compound & symmetry & system & method & remark & result \\
\hline
Ni$_3$P & I$\bar{4}$, no. 82 & r2SCAN structure & PBEsol + Boltzmann transport with a constant mean free path & the same calculation in r2SCAN missed its lab check; so anisotropic that a polycrystal's value can lie far from the mean & 295 K Hall concentration (unsigned, from the mean Hall coefficient) 4.76 ×10²² cm⁻³; Hall mobility μ$_H$ at 295 K per nanometer of mean free path 0.774 cm² V⁻¹ s⁻¹ \\
hydroxylated monoclinic HfO2(-111), with 2.3 terminal OH and 2.3 bridging OH per nm² & - & Zr atom (bonded to 4 Cl, and to 2 O of the surface) of intact adsorbed ZrCl4, coverage 0.76 per nm² & PBEsol ΔSCF on r2SCAN+rVV10 geometries & its lab check passed, but had no case like this; its calibration, in a metal, may not carry over; at best metastable, as a reacted form is lower; a bond of the surface opens; less sure for a transition metal in a compound & Zr 3d5/2 BE (vs. E$_{vac}$ of the adsorbate-free surface, one-point calibration to experiment) 186.96 eV \\
sapphire (Al$_2$O$_3$) & - & Mo dopant on an Al site & DD-RSH-CAM & less sure for a partly filled d or f shell; the host's gap may be too wide & transition level ε(0/−) measured from the VBM 8.05 eV; transition level ε(0/−) measured down from the CBM 1.93 eV \\
clean Mo(110) & - & C atom (bonded to 3 H and Pt) of intact adsorbed Pt(MeCp)Me3, coverage 0.89 per nm² & RPBE ΔSCF on r2SCAN+rVV10 geometries & its lab check passed, but had no case like this; partly dissociated, with a bond stretched by over 18% & carbon 1s electron binding energy below the Fermi level after calibration against a single experimental peak 283.46 eV \\